vanadium chromium carbide V2Cr2C3 (Cmcm)
functional: r2SCAN
density: 6.12 g/cm³
energy above competing phases: 81 meV/atom
cohesive energy: 5.86 eV/atom
states at Fermi level: 0.53 per eV per atom